Simulation summary

## Co3Cr2F15 (C2/c, #15)
r2SCAN+U results
total magnetic moment per atom: 0.0 μB/atom

## RbY2SbS5 (Cmc21, #36)
r2SCAN+rVV10 results
total magnetic moment per atom: 0.0 μB/atom